First-principles data

With r2SCAN+U, scaled to measurement, we obtain for tetragonal Ca2BeSeO4F4 in I-4m2, No. 119 (ion: Mn2+) a Mn²⁺ emission energy (r2SCAN+U) of 2.63 eV.
With r2SCAN meta-GGA, we obtain for cubic V3Ta5Cs8N16 in P-43m, No. 215 a heat of formation of -1.05 eV atom⁻¹.
Calculations on a hydrogen interstitial defect in orthorhombic Al2MgSiN4 in Pmn2_1, No. 31 with r2SCAN meta-GGA yield a change in total magnetic moment of the cell on adding one H atom of 1 μB.
With r2SCAN+rVV10, we obtain for KLiPt3Zn2Al3 in P4/nmm a D_calc of 7.84 g/cm3, an energy relative to competing phases of 101 meV/atom, a cohesive energy per atom of 4.20 eV atom⁻¹ and a density of states at the Fermi level of 0.34 per eV per atom.
Calculations on monoclinic ScAgBaSeS2 in P2_1/m, No. 11 with r2SCAN meta-GGA yield an electronic contribution to the dielectric constant from r2SCAN of 6.74.
Calculations on the (001) face of tetragonal Bi17IrMg18CaNa17 in P4mm, No. 99 with RPBE (remark: relaxed again to a volume 8% larger than its try's) yield an energy of carbon adsorption with the revised Perdew–Burke–Ernzerhof (RPBE) functional of 2.19 eV.
With r2SCAN meta-GGA, we obtain for rhombohedral Tl2Zr7C6 in R-3m, No. 166 a heat of formation of -0.84 eV atom⁻¹.
With r2SCAN+rVV10, we obtain for the (001) face of tetragonal Nb2Se in P4/ncc, No. 130 a WF of 4.05 eV.